DFT results

We ran DD-PBE0 on HSE06 geometries on the strontium–niobium complex (Sr_Zr–Nb_Zr) in m-O2Zr (charge 0, spin 1/2, about C1 symmetry, nucleus: Zr with 7 O at 2.03 to 2.48 Å, 2.04 Å from the atom with the most spin) (remark: this charge is never the stable one; the isotropic part is numerically unsure by about 3 MHz; the isotropic part lacks core polarization) and found that its isotropic ⁹¹Zr hyperfine coupling a is 13.7 MHz.